- bare, unpassivated (-111) surface of the monoclinic polymorph of ZrO2, F atom (bonded to Zr of the surface) of reacted SiMe3F (split into C3H9Si (on O) and F (on Zr)), adsorbate coverage of 0.75 per nm²: r2SCAN+rVV10 (remark: other products may be lower) bond length F-Zr (to the surface) 2.06 Å, height above the adsorbate-free surface's top heavy atom 0.3 Å